{"formula": "MgCaS2", "sg": "Fd-3m", "xc": "GGA-PBEsol", "energy relative to the R-3m order [meV/atom]": 0.048}
{"formula": "PbCdTe2", "sg": "Fd-3m", "xc": "PET-MAD-S 1.6 (machine-learned potential)", "energy relative to the R-3m order [meV/atom]": -0.105}
{"formula": "ZrHfH4", "sg": "Fd-3m", "xc": "TPSS", "remark": "doubtful: it includes the strain energy of another functional's geometry", "energy relative to the R-3m order [meV/atom]": 2.942}
{"formula": "Nb2CN", "sg": "Fd-3m", "xc": "LAK", "remark": "doubtful: it includes the strain energy of another functional's geometry", "energy relative to the R-3m order [meV/atom]": 9.242}
{"formula": "AuPd", "sg": "Fd-3m", "xc": "MACE-MPA-0 (machine-learned potential)", "energy relative to the R-3m order [meV/atom]": -0.254}
{"formula": "MgCa", "sg": "Pm-3m", "xc": "MS2", "remark": "doubtful: it includes the strain energy of another functional's geometry", "energy relative to the R-3m order [meV/atom]": -132.2}
{"formula": "MgAl", "sg": "Imma", "xc": "MS2", "remark": "doubtful", "energy relative to the R-3m order [meV/atom]": -4.188}
{"formula": "Pb2SSe", "sg": "Imma", "xc": "GGA-PBEsol", "energy relative to the R-3m order [meV/atom]": 4.777}
{"formula": "PtPd", "sg": "Fd-3m", "xc": "rSCAN", "remark": "doubtful: it includes the strain energy of another functional's geometry", "energy relative to the R-3m order [meV/atom]": 1.572}
{"formula": "SnGeTe2", "sg": "Fd-3m", "xc": "LAK", "remark": "doubtful: it includes the strain energy of another functional's geometry", "energy relative to the R-3m order [meV/atom]": -0.174}
{"formula": "GaScN2", "sg": "P4/mmm", "xc": "WC", "remark": "doubtful: it includes the strain energy of another functional's geometry", "energy relative to the R-3m order [meV/atom]": 57.99}
{"formula": "SnNaS2", "sg": "Fd-3m", "xc": "GGA-PBE", "remark": "doubtful: it includes the strain energy of another functional's geometry", "energy relative to the R-3m order [meV/atom]": 9.812}
{"formula": "NbTiC2", "sg": "Fd-3m", "xc": "GGA-PBE", "remark": "doubtful: it includes the strain energy of another functional's geometry", "energy relative to the R-3m order [meV/atom]": 0.044}
{"formula": "SrBaO2", "sg": "R-3m", "case": "P2/m ordering", "xc": "LAK", "remark": "doubtful: it includes the strain energy of another functional's geometry", "energy relative to the R-3m order [meV/atom]": -0.033}
{"formula": "CoPd", "sg": "P4/mmm", "xc": "PET-OMat-S (machine-learned potential)", "energy relative to the R-3m order [meV/atom]": -26.36}
{"formula": "AgAu", "sg": "Fd-3m", "xc": "r²SCAN", "remark": "doubtful: it includes the strain energy of another functional's geometry", "energy relative to the R-3m order [meV/atom]": 0.102}